InAlSe2 (C2/c, #15); SG4; bulk elastic modulus: 32 GPa
Cd3MgSTe3 (P3m1, #156); PET-MAD-S 1.6+D3(BJ) (machine-learned potential); bulk elastic modulus: 43 GPa
Mo3TeS2Se3 (Cm, #8); GFN1-xTB (tight binding) (remark: doubtful: it relaxed to a cell whose proportions differ from the given one's by over 8%); bulk elastic modulus: 58 GPa
ZrNbV4 (F-43m, #216); PET-OMAD-S (machine-learned potential); bulk elastic modulus: 147 GPa